DFT results

HSE06 hybrid DFT predicts that a nitrogen-for-oxygen substitution paired with a tungsten-for-hafnium substitution (N_O–W_Hf) in HfZrO4 (HZO) in Pc (ordered phase of the alloy, minimum-energy defect configuration at each q) (remark: not checked against measurements) has a lowest principal value of the elastic dipole (positive if it expands the crystal) (charge +1, Fermi level at the valence band top) of -7.6 eV, a middle principal value of the elastic dipole (positive if it expands the crystal) (charge +1, Fermi level at the valence band top) of -5.0 eV and a highest principal value of the elastic dipole (positive if it expands the crystal) (charge +1, Fermi level at the valence band top) of 1.0 eV.